Calculated properties

Compound  Case  Functional  Remark  Oxygen-17 quadrupolar coupling C_Q [MHz]
amorphous InGaZnO4 of low density (5.24 g/cm³)  O atom (bonded to 1 In, 1 Ga and 1 Zn; 3.76 Å from the defect) at interstitial H (charge +1; as a hydroxyl; nearest metals Ga at 2.5 Å, Zn at 2.7 Å, In at 2.9 Å, Ga at 3.0 Å and In at 3.0 Å)  HSE06 on r2SCAN geometries  such values missed their lab check; a learned potential made the glass  4.86